LiTiPO5 in Pnma / HSE03 / calculated minimum direct energy gap: 4.989 eV
KLaIrO4 in I4mm / SevenNet-l3i5 (machine-learned potential) / lowest zone-centre optic mode frequency (negative when imaginary): 59.81 cm⁻¹
tin(IV) bromide in P21/c, at p = 4 GPa / rev-vdW-DF2 / calculated minimum direct energy gap: 1.782 eV
H in Cmmm / DFT-LDA (remark: doubtful: it includes the strain energy of another functional's geometry) / relative energy E_rel (reference: I4/mmm structure): 10.06 meV atom⁻¹
NaTi6Cr2O13 in R-3 / PBE+U / enthalpy of formation: -3.00 eV atom⁻¹
W3MoGeSi7 in Cm, -1.2% biaxial strain parallel to (001) / r2SCAN+rVV10 / electronic density of states near the Fermi level (within about 0.4 eV): 0.103 states/eV per atom
Ru2Co in P-3m1 / LAK / magnetic moment per atom: 1.06 μB/atom
Y2CrN2O2 in P-6m2, at p = 2.5 GPa / DFT (PBE) / cell parameter a: 3.297 Å / lattice parameter c: 9.473 Å / ρ_calc: 5.396 g/cm3 / mean nearest-neighbor separation: 2.108 Å / Cr-site bond length averaged over the 5 nearest neighbours: 1.944 Å
Heusler LuAu2In, -3% biaxial strain parallel to (001) / SevenNet-l3i5 (machine-learned potential) / E(ε) − E(0): 7.604 meV atom⁻¹ / mean in-plane normal stress in the tension-positive convention: -1.808 GPa
AsVO4 in Cmcm / HSE06 hybrid DFT / max. atomic spin moment ms: 1.867 Bohr magnetons
Cd5S3SeTe in Imm2 / PET-MAD-S 1.6 (machine-learned potential) / volume: 27.8 Å³ per atom
InGaN2 in P-4m2, +4.5% axial strain along [001] at fixed cross-section / DFT-LDA (remark: without LO-TO splitting) / ω_max(Γ): 601 cm⁻¹
PbZnSeTe in R3m / DFT (PBEsol) / volume: 32.2 Å³ per atom
Hg5S2Se2Te in I-4m2 / Stillinger-Weber (force field) / volume: 27.9 Å³ per atom
FeCo3 in P4/mmm / DFT (PBE) / volume: 11.2 Å³ per atom
Co2Pt2SiGe in Pm / BLYP / magnetic moment per atom: 0.18 μB/atom
HgZnTe2 in P-4m2 / DFT-LDA / lowest zone-centre optic mode frequency (negative when imaginary): 32.42 cm⁻¹
CdHgTe2 in P-4m2 / DFT-LDA / single-crystal elastic constant C44: 21.97 GPa / ν (Hill average): 0.353 / isotropic aggregate VP: 3.071 km s⁻¹ / isotropic aggregate VS: 1.463 km s⁻¹ / elastic Debye temperature θD: 152.9 K
TiVSiGe in Pm, -1.6% biaxial strain parallel to (010) / DFT (PBEsol) / electronic density of states near the Fermi level (within about 0.2 eV): 0.707 states/eV per atom / mean magnitude of the group velocity on the Fermi surface: 3.252 10⁵ m/s / E(ε) − E(0): 3.208 meV atom⁻¹ / mean in-plane normal stress in the tension-positive convention: -1.919 GPa
FePt3Ni2 in Pmmm, +1.5% biaxial strain parallel to (001) / DFT (PBE) / volume: 13.9 Å³ per atom
PbSi3C2Ge2 in P3m1 / r2SCAN+rVV10 / ρ_calc: 5.824 g/cm3 / mean nearest-neighbor separation: 2.146 Å / cell parameter a: 3.181 Å / lattice parameter c: 14.99 Å / Pb-site bond distance averaged over the first neighbor shell: 2.442 Å
In3AlP4 in Amm2, +2% [010] uniaxial strain / DFT (PBE) / longest Al bond length in the first coordination shell: 2.456 Å / average Poisson strain: -0.534 %
Ag5CuGaSn in Pmm2, at p = 7.5 GPa / DFT (PBE) / calculated bandgap energy: 0.00 eV
AgPtCu6 in P-6m2 / MACE-MPA-0 (machine-learned potential) / enthalpy of formation: -0.03 eV atom⁻¹